DFT results

[PET-OMat-S+D3(BJ) (machine-learned potential)] Ga5P3AsSb (space group #8), neutral P vacancy (V(P)) (site 2 of 3), 30-atom cell, from the pure elements: formation energy = 3.27 eV
[r2SCAN] Zn4Cd2S3Te3 (space group #8), neutral Te vacancy (V(Te)) (site 1 of 3), 36-atom cell, from the pure elements: formation energy = 2.77 eV
[PBE] AlIn4P4As (space group #8), neutral As self-interstitial (As(i)), 30-atom cell, from the pure elements (remark: doubtful: it includes the strain energy of another functional's geometry): formation energy = 2.65 eV
[MACE-MPA-0 (machine-learned potential)] In3NPAs (space group #156), neutral P vacancy (V(P)), 24-atom cell, from the pure elements: formation energy = 1.57 eV
[PBE] B20 CoGe (space group #198), neutral Ge vacancy (V(Ge)), 32-atom cell, Ge-rich (remark: doubtful: it includes the strain energy of another functional's geometry): formation energy = 1.42 eV
[PBEsol] Sn3SiO8 (space group #65), neutral H in an interstitial position (H(i)), 24-atom cell, from the pure elements: formation energy = 0.93 eV
[PET-OMat-S (machine-learned potential)] In3As2Sb (space group P3m1), neutral As interstitial, 24-atom cell, from the pure elements: formation energy = 1.87 eV
[PET-OMat-S (machine-learned potential)] CdBaPF (space group #129), neutral Ba vacancy (V(Ba)), 32-atom cell, from the pure elements: formation energy = 5.24 eV